formula; space group; case; method; remark; result
8-formula-unit perovskite SrZrO3 cell containing 2 Bi in place of Sr and 1 vacant Sr site; -; min-energy config. found, stress = 0, SG Pm, axes apc ≤ bpc ≤ cpc; GGA-PBEsol; "the same calculation in r2SCAN+rVV10 missed its lab check; the cell is polar, so this may be a frozen ferroelectric's response"; "soft phonon frequency for polarization along a 64 cm⁻¹; frequency of the b-polarised soft phonon 215 cm⁻¹; wavenumber of the soft transverse optical phonon polarised along c 56 cm⁻¹; relative weight of the soft mode in the phonon part of the permittivity (E ∥ a) 0.10; fractional soft-mode contribution to ε_ion along b 0.17; soft-mode dielectric strength normalised to the sum over all polar phonons (E ∥ c) 0.20"
baddeleyite-type HfO2; -; point defect Ag_i, charge 0, spin 1/2, about C1 symmetry, nucleus: Hf with 7 O at 2.03 to 2.30 Å, 4.36 Å from the atom with the most spin; PBEsol on HSE06 geometries; this charge is never the stable one; spin density integrated over the atom's Voronoi cell 0.020 electrons
SiO2 on Si0.75Ge0.25(110) coherently strained to Si; -; Si dangling bond (backed by three Si, a centre of the Pb family) with added OH near the interface, 0.8 Å from interface 2 on the Si0.75Ge0.25 side; HISS; "one site in one model; the site was built around H, so may be tight; a lower structure may be missing; not checked against measurements"; "free-radical OH binding energy (positive for binding), total charge 0 unchanged 4.39 eV; energy released on binding a free OH radical, EF at the VBM of Si0.75Ge0.25 4.38 eV; binding energy of OH relative to the free radical (positive = bound), Fermi energy at the Si0.75Ge0.25 gap centre 4.39 eV; binding energy of OH (positive for bound) referenced to the free OH radical, EF at the conduction-band minimum of Si0.75Ge0.25 4.39 eV"
alpha-Al2O3; R-3c; Ru on Al's site, charge -2, spin 1/2, about C1 symmetry, nucleus: Al with 6 O at 1.75 to 2.02 Å, 3.53 Å from the atom with the most spin; r2SCAN on HSE06 geometries; "this charge is never the stable one; the isotropic part lacks core polarization"; "²⁷Al isotropic hyperfine coupling constant 6.75 MHz; axial part b of the aluminum-27 hyperfine interaction (A∥ = A_iso + 2b) 0.69 MHz"